Simulation summary

According to RPA@r2SCAN, NbSi2O6 (P-31m) has a heat of formation of -2.8 eV atom⁻¹.